Calculated properties

monoclinic indium aluminum telluride (InAlTe3) (Cc) was studied in r2SCANh, where its volume per atom equals 35 Å³/atom.
rhombohedral intermetallic Ba2Pd (R-3m) was studied in r²SCAN, where its volume per atom equals 46 Å³/atom.
Within r²SCAN, tetragonal magnesium beryllium nitride (Mg2BeN2) (I4/mmm) is found to have a volume per atom of 14 Å³/atom.
Within r²SCAN, LuHg2 (P6/mmm) is found to have a volume per atom of 23 Å³/atom.
tetragonal mercury tantalum oxide (HgTaO3) (P41212) was studied in r²SCAN, where its volume per atom equals 15 Å³/atom.
Within r²SCAN, DyCuAl3 (I4mm) is found to have a volume per atom of 18 Å³/atom.
rhombohedral ZnSrSbF (R-3m) was studied in r²SCAN, where its volume per atom equals 23 Å³/atom.
hexagonal lithium gallium tin phosphide (LiGa3SnP4) (P63mc) was studied in r2SCAN+rVV10, where its volume per atom equals 21 Å³/atom.